Computed values

* kesterite-type CZTS, V_S (q = 0), S-rich: r2SCAN formation energy 2.01 eV
* monoclinic Mg₂ZnTe₃ (space group Cc, #9): r²SCANh net magnetic moment 0.00 μB/atom
* cubic CuBC₄N₄ (copper(I) tetracyanoborate) (space group P4̄3m, #215): r2SCAN electronic permittivity by r2SCAN 3.00
* monoclinic K₄OsO₄ (space group C2/m, #12): r2SCAN largest atomic moment 0.81 μB, magnetisation 0.00 T, lead of parallel spins over the best other order -1 meV per magnetic atom